Calculated properties

When HfZrO4 in Pc is calculated with HSE06@PBE, the theoretical E_g (direct) is 6.307 eV.
When the (11-20) face of Al2AsSb in R3m (10.6 Å slab) is calculated with HSE06@PBE, the theoretical E_g (direct) is 1.621 eV.